Q: What does GGA-PBEsol give for the step running along the [-111] direction on the (211) facet of Mo (space group Im-3m, #229) (unreconstructed, monatomic step, from vicinal (523), terrace width 11.1 Å)?
A: The drop in ledge energy per repeat length on geometry optimization is -78 meV, the additional missing neighbours per period along the step compared with the terraces (within 3.25 Å) is 0.0, the period along the step edge is 2.71 Å and the step height h is 1.28 Å.